Ba$_{2}$SrTi$_{3}$O$_{9}$ (barium strontium titanium oxide) (Cmmm) (-0.75% strain applied along the [001] axis) was studied in DFT-PBE, where its average volume per atom equals 13 Å³ per atom.

Hg$_{2}$O (mercury oxide) (Pn$\bar{3}$m) (at a pressure of 2 GPa) was studied in rev-vdW-DF2, where its average volume per atom equals 23 Å³ per atom.

intermetallic PtCu (Cmmm) (at a pressure of 12 GPa) was studied in DFT-r2SCAN, where its average volume per atom equals 13 Å³ per atom.

PbS$_{2}$O$_{5}$ (P2$_{1}$/c) was studied in MACE-MPA-0 (machine-learned potential) (remark: doubtful: it relaxed to a cell whose proportions differ from the given one's by over 8%), where its average volume per atom equals 18 Å³ per atom.